Computed values

1. Pt2CuAl (I4/mmm): HSE06 elastic stiffness coefficient c13 178.8 GPa, elastic stiffness coefficient c33 256.0 GPa, elastic stiffness coefficient c44 102.1 GPa, νH 0.330, polycrystalline longitudinal sound velocity 4.679 km s⁻¹, shear sound speed (polycrystalline) 2.357 km s⁻¹